Calculated properties

## gas-phase reaction SiF(CH3)3 → SiF(CH2)(CH3)2 + H
a collision-limit estimate on ωB97M(2)//PBE0-D3(BJ) with Lindemann falloff results
remark: not checked against measurements
log10 of an upper bound on the rate constant in s⁻¹ (300 °C, in 100 Pa of N2): -21.4

## gas-phase reaction SiH3OH → SiH2OH + H
a collision-limit estimate on ωB97M(2)//PBE0-D3(BJ) with Lindemann falloff results
remark: not checked against measurements
log10 of an upper bound on the rate constant in s⁻¹ (300 °C, in 100 Pa of N2): -19.6

## the gas-phase reaction Al(N(CH3)2)2(CH3O) → Al(N(CH3)2)2 + CH3O
a collision-limit estimate on PBE0-D3(BJ) with Lindemann falloff results
remark: not checked against measurements
log10 of an upper bound on the rate constant in s⁻¹ (300 °C, in 100 Pa of N2): -22.2

## the gas-phase reaction RhCl3 → RhCl2 + Cl
a collision-limit estimate on CCSD(T)//PBE0-D3(BJ) with Lindemann falloff results
remark: not checked against measurements; a ground state's spin is unsure; the program warned about an electronic state; the products need a change of spin
log10 of an upper bound on the rate constant in s⁻¹ (300 °C, in 100 Pa of N2): -9.4